Calculated properties

According to r2SCAN+rVV10, a shorted thin-film capacitor of wurtzite-structured Al0.86Sc0.14N(0001) with Nb-terminated NbN(111) as top and bottom electrodes (8 cation monolayers, zigzag-chain minority-cation order, rs-NbN epitaxially strained to the film, abrupt interfaces, single-domain state, values for the interface that P points away from) (remark: not checked against measurements) has a film–electrode spacing, measured from the outermost cations to the first electrode plane of 2.57 Å, a buckling Δz of the first electrode plane of 0.34 Å, a σ_Bader (electrode half next to the interface) of 5.06 e/nm², a mean N Bader charge (outermost N sites of the film) of -2.19 e and a maximum height of the film's N atoms above its outermost cation plane of 0.77 Å.